Within r2SCAN meta-GGA, the yttrium aluminum oxide Y4Al6O15 (space group C2/c, no. 15) is found to have a smallest commensurate supercell area on 4H-SiC(0001) with strain ≤ 2% of 189 Å² and an in-plane strain for the closest simple match to a 4H-SiC(0001) substrate of 23.0 %.
Within r2SCAN meta-GGA, the hafnium aluminum carbide Hf3AlC (space group Cmcm, no. 63) is found to have a smallest commensurate supercell area on 4H-SiC(0001) with strain ≤ 2% of 156 Å² and an in-plane strain for the closest simple match to a 4H-SiC(0001) substrate of 12.1 %.